At the LAK on r2SCAN geometries level, an O atom (bonded to 2 In, 1 Ga and 1 Zn; 3.06 Å from the defect) at an O vacancy holding one H (charge -1; as H on metal; the missing O was bonded to 2 In and 2 Ga; nearest metals Ga at 2.1 Å, In at 2.4 Å, Ga at 2.4 Å, In at 2.8 Å and In at 3.2 Å) in InGaZnO4 quenched into the amorphous state at 270 K ps⁻¹ (remark: such values missed their lab check; a learned potential made the glass; it may ionize in a larger cell; metals trap two of the electrons, and in HSE06 such forms are almost never as stable as charge +1; includes a lasting rearrangement of the glass) shows a ¹⁷O NMR quadrupolar coupling parameter C_Q of -1.70 MHz.